* a free-standing (001) film of 6 cation layers cut from tetragonal (P42/nmc) ZrO2, indexed on a 3.6 × 3.6 × 5.2 Å cell, at +3% biaxial strain, bare, held to its symmetry: r2SCAN+rVV10 (remark: not checked against measurements; keeps its phase only while its symmetry is held) avg. bond length of surface O (CN = 2) 2.06 Å, average Bader charge on surface O atoms bonded to 2 cations -1.27 e, avg. bond length of surface O (CN = 4) 2.29 Å, average Bader charge on surface O atoms bonded to 4 cations -1.35 e